Formula; Symmetry; Functional; Remark; Highest phonon wavenumber at q = 0 (without LO–TO splitting) [cm^-1]
Cl4H2KRb; I422, #97; PBEsol; without LO-TO splitting; 1016
BiCaClMg; R-3m, #166; PET-OMAD-S+D3(BJ) (machine-learned potential); without LO-TO splitting; 258